| crystal | space group | case | theory | remark | result | lab value |
|---|---|---|---|---|---|---|
| [Cu(H3SiO4)2(H2O)4] in water | - | octahedral, doublet, ligand bound by 2 O, protonated at O ×6; ligand, in any protonation state: silicate | B3LYP-D4/C-PCM with no outer waters | - | highest harmonic wavenumber 3846 cm-1 | - |
| the reaction CH3CCHC(CH3)O* → CH3CCHC(CH2)O* + H* on Co/Si-terminated CoSi(100) | - | - | harmonic transition-state theory on optB88-vdW//rev-vdW-DF2 | the same calculation in rev-vdW-DF2 missed its lab check on barriers | log10 of the forward rate constant in s⁻¹ (200 °C) 7.7; log10 of the forward rate constant in s⁻¹ (300 °C) 8.7; log10 of the forward rate constant in s⁻¹ (400 °C) 9.3; log10 of the backward rate constant in s⁻¹ (300 °C, per site at unit coverages) 9.3 | - |
| HN(CH3)2 adsorbed on Si-terminated C49-TiSi2(021) (axes a < c < b) | - | - | rev-vdW-DF2 | - | shortest bond from adsorbate N to surface Si 2.06 Å; C-N bond length within the adsorbate 1.48 Å | - |
| niobium pentafluoride | C2/m | - | RPBE//rev-vdW-DF2 | not checked against measurements; has imaginary modes | formation energy -3.02 eV/atom | formation enthalpy -1814 kJ/mol, or -3.133 eV/atom (MoF5 type) |
| cleavage of the B–O bond in the borosilicate glass model cluster BF2-OSi(OH)3 by aqueous H3PO4 | - | associative alternative to the lowest reaction path identified, at 1 M etchant with 3 more explicit waters | r2SCAN-D4/SMD//B3LYP-D4 | this method missed its lab check; rough, as a constrained structure stands in for a saddle | Gibbs energy barrier at 25 °C (largest rise from the reactants or any minimum reached first) 72.7 kJ/mol | - |
| D019 MoIr3 | - | single-crystalline, (10-11) top surface, I ∥ [-12-10], specularity parameter p = 0 at all surfaces | r2SCAN + a Boltzmann size-effect model | not checked against measurements; its bulk resistivity comes from a calculation that missed its lab check | square-wire resistivity at 295 K (5 nm wide) 31.8 μΩ cm; square-wire resistivity at 295 K (10 nm wide) 23.4 μΩ cm; square-wire resistivity at 295 K (20 nm wide) 19.1 μΩ cm | - |
| gas-phase dissociation (SiMeCl2)2 → CH3SiCl2SiCl2CH2 + H | - | parent molecule: 1,1,2,2-tetrachloro-1,2-dimethyldisilane | B2GP-PLYP-D3(BJ)//ωB97X-D3(BJ) | not checked against measurements | bond dissociation energy at 0 K 4.25 eV | - |
| isolated Mo adatom on 1 ML pseudomorphic Pd/Mo(110) | - | - | transition-state theory on RPBE with r2SCAN+rVV10's prefactor | not checked against measurements; functionals disagree on its spin; the added element's arrangement is assumed | rate per path of hopping in the easiest direction (25 °C) 8e+06 s⁻¹; rate per path of hopping in the easiest direction (100 °C) 1e+08 s⁻¹; rate per path of hopping in the easiest direction (250 °C) 1.8e+09 s⁻¹; rate per path of hopping in the easiest direction (400 °C) 9.2e+09 s⁻¹ | - |